DFT results

Task: estimate the DFT-LDA result for VTaSi (Pnma).
Answer: calculated E_gap 0.0 eV

Q: What does rev-vdW-DF2 give for In2Sb2Ga2Te9 (C2/m)?
A: The D(E) averaged from about 0.4 eV below to about 0.4 eV above EF is 0.335 states/eV per atom.

Task: estimate the r2SCAN+SOC result for neutral hydrogen at an interstitial site in In6NAs5 (Cm) (pure-element reservoirs, 36-atom supercell) (remark: doubtful: it includes the strain energy of another functional's geometry).
Answer: ΔEf 0.3 eV

Q: What does DFT (PBEsol) give for CuSc5Se8 (F-43m)?
A: The hole eff. mass (directional harmonic avg.) is 0.669 m₀.

Task: estimate the DFT (r2SCAN) result for calcium-site potassium (site 1 of 2) in V2Ca3O8 (C2/m) (16.7% K doping).
Answer: net spin magnetisation per cell 1.001 μB and highest spin moment of any atom 0.167 μB

Q: What does PET-OMat-S (machine-learned potential) give for Ta5VSi2 (P-4m2)?
A: The E_f is -0.3 eV atom⁻¹.

Q: What does DFT (r2SCAN) give for an ordered Mg1.5Zn1.5La(11-20) slab (R3m) (5.0-Å-thick slab)?
A: The work function Φ is 3.4 eV.

Q: What does hybrid DFT (HSE06) give for a Co4ZrGe6(001) slab (I-42m) (12.8-Å-thick slab)?
A: The D(E) averaged from about 0.2 eV below to about 0.2 eV above EF is 0.287 states/eV per atom.

Q: What does DFT (PBEsol) give for an ordered Cd0.75Zn0.25S0.5Se0.5(010) slab (Amm2) (10.5-Å-thick slab)?
A: The ionization energy is 5.0 eV.

Q: What does DFT (r2SCAN) give for calcium-site niobium in fluorite CaF2 (1 out of 8)?
A: The a is 5.419 Å, the average distance from the dopant site to its 8 nearest neighbors is 2.317 Å and the relative variation of the volume per atom is -1.089 %.

Q: What does HISS give for a CrMo3(110) slab (P4/mmm) (6.5-Å-thick slab)?
A: The calculated E_gap is 0.0 eV.

Task: estimate the hybrid DFT (HSE06) result for AgNb (Pm-3m) (remark: doubtful: it includes the strain energy of another functional's geometry).
Answer: ΔE_mix vs. Im-3m Nb and Im-3m Ag 592.7 meV/atom